Simulation summary

SiCl(ads) on Si-terminated WSi₂(112), tetragonal phase was studied in r²SCAN+rVV10//rev-vdW-DF2 (remark: the same calculation in rev-vdW-DF2 missed its lab check), where its formation energy referenced to gas-phase SiH₄, HCl and H₂ equals -1.16 eV.

An O atom (bonded to 1 In and 2 Ga; to 1 In, 1 Ga and 1 Zn without the defect; 3.45 Å from the defect) at an O vacancy (charge 0; the missing O was bonded to 3 Ga; nearest metals Ga at 1.4 Å, Ga at 1.6 Å, Ga at 3.3 Å, Zn at 3.3 Å and Zn at 3.3 Å) in amorphous In-Ga-Zn-O (In:Ga:Zn = 1:3:2) was studied in DFT-r2SCAN (remark: not checked against measurements; a learned potential made the glass; with the core hole its sign may differ), where its O 1s binding energy shift without final-state effects, relative to the O average in the defect-free film equals 0.28 eV and its O 1s binding energy shift in the initial-state approximation, relative to the same atom without the defect equals 0.15 eV.

Within DFT-r2SCAN, a dangling bond on a Si atom back-bonded to three Si, near the interface between SiO₂ and Si-strained Si₀.₇₅Ge₀.₂₅(001) (0.8 Å into the Si0.75Ge0.25 from interface 2, total charge 0, reaction: Si-H → H in one of that atom's back bonds) (remark: one path at one site in one model; only H's modes are counted; the same calculation in HSE06 missed its lab check) is found to have a ΔZPE of the forward barrier for H of -0.057 eV, a zero-point energy of the transition state minus that of the reactant state, with deuterium of -0.041 eV, a zero-point correction to the reverse barrier with hydrogen of -0.033 eV, a ZPE correction to the reverse activation energy (D) of -0.024 eV, a zero-point vibrational energy (ZPVE) correction to the energy of reaction, with H of -0.024 eV and a ZPE correction to the reaction energy (D) of -0.017 eV.

an interstitial Mo in organosilicate glass (SiCOH) where methyl groups number one-third of the Si atoms (charge +1, Fermi level at mid-gap, mean over cells' lowest sites) was studied in PBEsol on r²SCAN geometries (remark: not checked against measurements; the glass is a bond-switching model), where its solution energy referenced to bulk Mo equals 5.71 eV and its solution energy (atomic Mo reference) equals -1.40 eV.

a freestanding ZrO₂ membrane with (100) faces and 8 cation layers, derived from the tetragonal P42/nmc polymorph (indexed on a 3.6 × 3.6 × 5.2 Å cell, with 2 H2O taken up on each face per 37 Å² cell) was studied in PBEsol on r²SCAN+rVV10 geometries (remark: the same calculation in r2SCAN+rVV10 missed its lab check; rough, as the bare film leaves this phase), where its binding energy per adsorbed H₂O relative to the pristine film (negative for favorable binding) equals -1.248 eV.

Within B2GP-PLYP-D3(BJ)//ωB97X-D3(BJ), the gas-phase electron-impact dissociative ionization e + IrOF₄ → IrF₄⁺ + O + 2e (remark: not checked against measurements; a ground state's spin is unsure) is found to have a thermochemical onset at 0 K of 14.89 eV.

Within r²SCAN+rVV10, an M-phase (P21/c) HfO₂ (010) film with 6 layers of metal ions and vacuum on both sides (with 2 × (O replaced by NH) on each face per 26 Å² cell) (remark: not checked against measurements) is found to have an average bond length d_avg of surface O coordinated to 4 metal atoms of 2.22 Å and an average Bader charge of surface O_4c of -1.38 e.

the gas-phase dissociative ionization e⁻ + As(tBu)Cl2 → AsCl2⁺ + tBu + 2 e⁻ was studied in B2GP-PLYP-D3(BJ)//ωB97X-D3(BJ) (remark: not checked against measurements), where its thermochemical onset at 0 K equals 11.09 eV.

Within rev-vdW-DF2, a bilayer of α-In2Se3-type Ga2S3 (fourfold side down) in AbBcA CaAbC stacking (sites lettered from the bottom, anions in capitals) (remark: not checked against measurements) is found to have an energy of the valence band top measured from the vacuum level above of -6.960 eV and a CBM energy referenced to the top-surface vacuum level of -6.640 eV.

An F atom (bonded to S; one of 5 alike) of intact adsorbed SF6 on bare, unpassivated (0001) surface of the α polymorph of Al₂O₃ (coverage 0.73 per nm²) was studied in r²SCAN+rVV10, where its F-S bond distance equals 1.57 Å and its height along the surface normal, measured from the adsorbate-free slab's topmost heavy atom equals 4.1 Å.

Within scalar-relativistic CCSD(T), an isolated Li⁰–Cl⁰ atom pair (lowest electronic state found, classical scattering by the repulsive part of the potential, by centre-of-mass energy) (remark: not checked against measurements; less sure, as one determinant describes the pair poorly) is found to have a transport cross section at 3000 eV of 0.0815 Å².

the cross-layer W_SV_S complex in suspended monolayer 2H-WS₂ was studied in rev-vdW-DF2 (remark: not checked against measurements), where its binding energy (neutral pair from neutral constituents, positive if bound) equals 0.43 eV.

the surface reaction CH₂C(CH₂)NC(CH₃)NCCH₂(a) → CH₃C(N)NC(CH₂)CH₂(a) + CH₂C(a) over Ni-terminated Ni₂Si(100) (δ phase, axes b < a < c) was studied in rev-vdW-DF2, where its TS C···N distance (bond cleavage) equals 2.02 Å, its imaginary frequency of the transition state (magnitude, rigid slab) equals 235 cm-1, its Bader charge on the adsorbate in the transition state (net) equals -1.47 e and its ZPVE correction to the forward barrier height equals -0.09 eV.

Within DFT-HSE06, the C_O-Mg_Ga associate in β-Ga₂O₃ (in its lowest form at each charge) (remark: the pair may not be bound; not checked against measurements) is found to have a hydrostatic strain-induced shift in formation energy for charge state q = -1 at ΔV/V = -1.5%, with EF at the valence band maximum of 152 meV, a hydrostatic strain-induced shift in formation energy for charge state q = -1 at ΔV/V = +1.5%, with EF at the valence band maximum of -152 meV, a change in defect formation energy at +2% biaxial strain in the (001) plane for charge state -1, with the Fermi level at the VBM of -716 meV, a ΔEf (q = -1, EF = E_VBM) at -1% strain under uniaxial stress along [100] of 139 meV and a ΔEf (q = -1, EF = E_VBM) at +1% strain under uniaxial stress along [100] of -136 meV.

the gas-phase dissociative electron attachment e⁻ + AlH(OMe) → Al(OMe) + H⁻ was studied in ωB97M-V//ωB97X-D3(BJ) (remark: not checked against measurements), where its thermochemical onset at 0 K equals 0.52 eV.

Within PBE0-D3(BJ)//ωB97X-D3(BJ), the gas-phase dissociative ionization e⁻ + ZnHMe → ZnMe⁺ + H + 2 e⁻ (remark: not checked against measurements) is found to have a thermochemical onset at 0 K of 10.53 eV.

the Σ27 (115)[1-10] symmetric tilt grain boundary in fcc Ir was studied in RPBE (remark: the same calculation in r2SCAN missed its lab check), where its GBE (grain boundary energy) equals 1.510 J/m^2.

MoO2Cl2 adsorbed on a full inhibitor layer of butanethiol (bound by BuSH + OH* → C4H9S* + H2O; 5.2 per nm²) on amorphous InGaZnO4 with 6.9 OH per nm² (1.16 nm² cell, gas at 10 Pa) was studied in transition-state theory on rev-vdW-DF2//r²SCAN+rVV10 (remark: not checked against measurements; one patch of a glass that a learned potential made; the slab has a lower form; with estimated vibrations), where its log10 of the equilibrium site occupancy (fraction of sites) by the intact molecule at 400 °C, neglecting reactions equals -10.7.

Within unimolecular rate theory on r²SCAN-D4//PBE0-D3(BJ), gaseous WF3 (10 Pa in 100 Pa of N2) (remark: the same calculation in ωB97M-V missed its lab check on main-group rates; the program warned about an electronic state; spin-orbit coupling is treated only roughly; a ground state's spin is unsure) is found to have a log10 of the upper limit to the total single-step unimolecular decomposition rate in s⁻¹ at 100 °C of -65.5, a log10 of the upper limit to the total single-step unimolecular decomposition rate in s⁻¹ at 200 °C of -48.8, a log10 of the upper limit to the total single-step unimolecular decomposition rate in s⁻¹ at 300 °C of -38.0 and a log10 of the upper limit to the total single-step unimolecular decomposition rate in s⁻¹ at 400 °C of -30.5.

Within DFT-PBEsol, Zn-substituted wurtzite Al₀.₇₅Sc₀.₂₅N, 18.8% on cation sites, with 6.25% of N sites vacant to compensate (stress-free, one quasi-random Al27Sc12Zn9N45 cell) (remark: not checked against measurements) is found to have a lattice parameter a of 3.275 Å and a unit-cell edge c of 5.049 Å.

Within DFT-r2SCAN, a Ga atom (bonded to 5 O; 2.60 Å from the defect) at interstitial H (charge +1; as a hydroxyl; nearest metals Zn at 2.4 Å, Zn at 2.4 Å, Zn at 2.5 Å, Ga at 2.6 Å and Ga at 2.7 Å) in non-crystalline Ga-Zn oxide of metal composition Ga:Zn = 1:1 (remark: not checked against measurements; a learned potential made the glass; includes a lasting rearrangement of the glass; without the cell's charged background, about 0.2 eV higher per unit of positive charge; with the core hole its sign may differ) is found to have a Ga 1s binding energy shift without final-state effects, relative to the Ga average in the defect-free film of -0.23 eV and a Ga 1s binding energy shift in the initial-state approximation, relative to the same atom without the defect of 0.11 eV.

Within r²SCAN+rVV10, a tetragonal P4mm PbZr₀.₅Ti₀.₅O₃(001) ferroelectric capacitor with Ag(001) electrodes under short-circuit boundary conditions (17 cation planes thick, ending in PbO, ordered alloy, fcc Ag strained to fit the film, single domain) (remark: not checked against measurements; an interface reacted) is found to have a fraction of the bulk out-of-plane polarization retained at the center of the film of 98 %.

Within scalar-relativistic CCSD(T), an isolated Be⁰–Ni⁰ atom pair (lowest electronic state found, relative to the separate atoms) (remark: not checked against measurements) is found to have a pair potential V(r) at r = 1.4 Å of 0.648 eV, a pair potential V(r) at r = 1.5 Å of -0.284 eV and a pair potential V(r) at r = 1.6 Å of -0.812 eV.

Within r²SCAN+rVV10, a surface C atom (bonded to 6 Ti; 2.2 Å below the surface's top heavy atom; one of 13 alike) of pristine TiC(100) is found to have a shortest C–Ti bond of 2.08 Å and a distance from C to its farthest bonded Ti neighbor of 2.16 Å.